First-principles data

trigonal MgZn5O6 (P3m1, trigonal), neutral Zn_i defect, 36-atom cell, μi = μi(pure element); PBE+D3(BJ) (remark: doubtful: it includes the strain energy of another functional's geometry); formation enthalpy 3.1 eV
GeSb2Se2Te2 (R3m), neutral Sb vacancy (next to 6 Se), 28-atom cell; rev-vdW-DF2; average outward relaxation of the first-neighbor shell around the defect 0.047 Å; displacement d_max of the most displaced host atom 0.359 Å
arsenopyrite iron sulfarsenide, (100) surface, 15.6 Å thick layer; GGA-PBEsol (remark: doubtful: the gap is so narrow that the bands may be crossed or inverted); calculated Eg^dir 0.275 eV; vs experiment: bulk FeAsS (P21/c): band gap = 0.78 eV
orthorhombic AlIn2GaTe4 (I222, orthorhombic); PET-MAD-S 1.6 (machine-learned potential); volume 30 Å³/atom
rhombohedral AlGa3SbAs3 (R3m, rhombohedral); GFN1-xTB (tight binding); B0 58 GPa
3R-niobium disulphide, 2D form, 3-layer stack; DFT-LDA; vacuum work function 6.3 eV
hexagonal Zn3SSe2 (P6_3mc, hexagonal); GGA-PBE; volume 22 Å³/atom
AuAg3, thin film exposing the (0001) face, ≈9-Å-thick layer; GGA-PBEsol; vacuum work function 4.7 eV
GeSi4C5 (P3m1); GGA-PBEsol; unit cell dimension a 3.109 Å; lattice parameter c 12.72 Å
NaCl-type magnesium selenide, (001) surface, 13.6 Å thick layer; revPBE; calculated Eg^dir 2.145 eV; vs experiment: bulk MgSe (zinc blende, F-43m): band gap = 4.05 eV (300 K)
monoclinic CdZn3O4 (Pm, monoclinic), Mg_Zn defect (site 1 of 3), on 1 of 12 sublattice sites; WC (remark: doubtful: it includes the strain energy of another functional's geometry); ΔE_sub -2.4 eV
rhombohedral In4AlN2Sb3 (R3m, rhombohedral), (11-20) surface, 6.2 Å thick layer; r²SCAN+D3(BJ)-ATM; ionization potential (IP) 4.8 eV
CoNiAl2 (Pmm2); GGA-PBEsol; calculated E_gap 0.0 eV
tetragonal silicon(IV) selenide (I-42d, tetragonal), (110) surface, 12.1 Å thick layer; r2SCAN meta-GGA; calculated Eg^dir 2.283 eV
monoclinic GeSi4C4Sn (Cm, monoclinic); GGA-PBE; density of states within about 0.4 eV of the Fermi energy 0.132 states/eV per atom
W3S5Te, 2D form; GGA-PBEsol (remark: doubtful); conduction band minimum below the vacuum level 3.3 eV